Nb2SeBr3 (C2/m) by r²SCAN+rVV10 -> volume per atom 24.1 Å³ per atom
monoclinic CaYMo2O6 (Pm, #6) by r²SCAN+U -> volume per atom 12.3 Å³ per atom